- tungsten dinitride (WN₂) [P6̄m2], +2.4% equibiaxial strain in (101̄0): WC ΔE vs. the undeformed cell 28.23 meV/atom, avg. in-plane stress (+ = tension) 19.27 GPa
- LaBi2O4Br [P4/mmm], +0.8% uniaxial strain along [100]: DFT (PBEsol) ΔE vs. the undeformed cell 0.418 meV/atom, uniaxial stress (+ tensile, − compressive) 0.931 GPa
- Au3NbTe4 [P-43m], -2% biaxial strain in the (110) plane: DFT (PBEsol) ΔE vs. the undeformed cell 4.533 meV/atom, avg. in-plane stress (+ = tension) -1.250 GPa
- In₅AlN₃P₃ [P3m1], under +5.4% shear between [0001] and [11̄00]: PET-OMat-S (machine-learned potential) ΔE vs. the undeformed cell 5.517 meV/atom, τ 1.633 GPa
- HfSiC₂ [P3m1], +1% uniaxial deformation along [0001]: r2SCAN meta-GGA ΔE vs. the undeformed cell 0.737 meV/atom, uniaxial stress (+ tensile, − compressive) 1.867 GPa
- calcium peroxide (CaO₂) [C2/c], +3% uniaxial deformation along [010]: DFT-LDA ΔE vs. the undeformed cell 4.500 meV/atom, uniaxial stress (+ tensile, − compressive) 4.057 GPa
- BaCu₂GeS₃Se [P1], +2% equibiaxial strain in (100): r2SCAN+D3(BJ) ΔE vs. the undeformed cell 4.729 meV/atom, avg. in-plane stress (+ = tension) 1.645 GPa
- Ga₂TaAsO₈ [Cmmm], -1.2% equibiaxial strain in (010): DFT (PBEsol) ΔE vs. the undeformed cell 5.633 meV/atom, avg. in-plane stress (+ = tension) -7.505 GPa
- CaSnS₂ [P4/mmm], +1.5% equibiaxial strain in (001): HSE06 hybrid DFT ΔE vs. the undeformed cell 4.563 meV/atom, avg. in-plane stress (+ = tension) 2.050 GPa
- Na₃TeF [Pm3̄m], +3.6% uniaxial deformation along [111]: r2SCAN+D4 ΔE vs. the undeformed cell 4.425 meV/atom, uniaxial stress (+ tensile, − compressive) 1.921 GPa
- GeSi₂ [P3̄m1], -1.5% equibiaxial strain in (0001): GFN1-xTB (tight binding) ΔE vs. the undeformed cell 5.587 meV/atom, avg. in-plane stress (+ = tension) -2.668 GPa
- WSnO₄ [Pnna], +2.25% equibiaxial strain in (100), other strain components zero: r2SCAN meta-GGA ΔE vs. the undeformed cell 8.615 meV/atom, avg. in-plane stress (+ = tension) 4.246 GPa
- ZnO [F-43m], -2.4% uniaxial strain along [001]: Tersoff (force field) ΔE vs. the undeformed cell 1.648 meV/atom, uniaxial stress (+ tensile, − compressive) -1.585 GPa
- Ca3SiO [Imma], -1% biaxial strain in the (001) plane: DFT (PBEsol) ΔE vs. the undeformed cell 1.862 meV/atom, avg. in-plane stress (+ = tension) -1.504 GPa
- beta-arsenic telluride [R3̄m], uniaxial strain ∥ [0001]: -4.5%, transverse dimensions constant: HSE06+D3(BJ) ΔE vs. the undeformed cell 14.86 meV/atom, uniaxial stress (+ tensile, − compressive) -4.238 GPa
- thallium hexafluorophosphate (TlPF₆) [R3̄m], +1.6% equibiaxial strain in (0001): optB88-vdW ΔE vs. the undeformed cell 1.427 meV/atom, avg. in-plane stress (+ = tension) 1.034 GPa
- HfNbCr₄ [F4̄3m], +1.5% equibiaxial strain in (110): MACE-MPA-0 (machine-learned potential) ΔE vs. the undeformed cell 6.128 meV/atom, avg. in-plane stress (+ = tension) 4.471 GPa
- cubic zinc telluride, under +1.5% shear between [001] and [110]: Stillinger-Weber (force field) ΔE vs. the undeformed cell 0.455 meV/atom, τ 0.338 GPa
- Ba₄O₃ [P4̄3m], +3.6% equibiaxial strain in (111): r2SCAN meta-GGA ΔE vs. the undeformed cell 12.58 meV/atom, avg. in-plane stress (+ = tension) 1.694 GPa
- CuAgZnSiSTe₃ [P1], +1.6% equibiaxial strain in (001), other strain components zero: MACE-MPA-0 (machine-learned potential) ΔE vs. the undeformed cell 3.964 meV/atom, avg. in-plane stress (+ = tension) 1.432 GPa
- ilmenite-type lithium niobate, +1% equibiaxial strain in (0001): DFT (PBEsol) ΔE vs. the undeformed cell 2.169 meV/atom, avg. in-plane stress (+ = tension) 3.102 GPa
- 2H-tungsten disulfide, +0.75% equibiaxial strain in (0001): rev-vdW-DF2 ΔE vs. the undeformed cell 1.559 meV/atom, avg. in-plane stress (+ = tension) 2.132 GPa
- HfS2 [R-3m], -1% uniaxial strain along [0001]: DFT-LDA ΔE vs. the undeformed cell 0.522 meV/atom, uniaxial stress (+ tensile, − compressive) -0.402 GPa
- ordered Mg₀.₂Cd₀.₈S₀.₄Se₀.₆ [Imm2], -3% equibiaxial strain in (001): PET-OMat-S (machine-learned potential) ΔE vs. the undeformed cell 7.513 meV/atom, avg. in-plane stress (+ = tension) -1.469 GPa
- cesium peroxide (CsO) [Cmce], +0.75% uniaxial deformation along [010]: GAM ΔE vs. the undeformed cell 0.079 meV/atom, uniaxial stress (+ tensile, − compressive) 0.211 GPa
- LiNbO3-type zinc metastannate, +1.5% uniaxial deformation along [11̄00]: PET-MAD-S 1.6 (machine-learned potential) ΔE vs. the undeformed cell 1.839 meV/atom, uniaxial stress (+ tensile, − compressive) 3.488 GPa
- RbK₂H₂F [I4/mmm], +1.5% equibiaxial strain in (001): LAK ΔE vs. the undeformed cell 1.285 meV/atom, avg. in-plane stress (+ = tension) 0.775 GPa
- ordered Mg₀.₂Zn₀.₈Se₀.₂Te₀.₈ [Imm2], -1.2% uniaxial deformation along [001]: DFT-LDA ΔE vs. the undeformed cell 0.516 meV/atom, uniaxial stress (+ tensile, − compressive) -0.494 GPa
- ScIn2AlN4 [R-3m], +1.2% biaxial strain in the (0001) plane: OFR2 ΔE vs. the undeformed cell 4.439 meV/atom, avg. in-plane stress (+ = tension) 5.355 GPa
- ordered In₀.₂₅Al₀.₅Ga₀.₂₅As₀.₅Sb₀.₅ [Pm], +1.5% equibiaxial strain in (010): r2SCAN meta-GGA ΔE vs. the undeformed cell 4.759 meV/atom, avg. in-plane stress (+ = tension) 1.840 GPa
- ordered W₀.₇₅Mo₀.₂₅STe [P3m1], -2% equibiaxial strain in (0001): rVV10 ΔE vs. the undeformed cell 11.26 meV/atom, avg. in-plane stress (+ = tension) -4.171 GPa
- Mg₄Pt₃AuGa₂ [C2], +2% equibiaxial strain in (001): PET-OMAD-S (machine-learned potential) ΔE vs. the undeformed cell 6.034 meV/atom, avg. in-plane stress (+ = tension) 2.731 GPa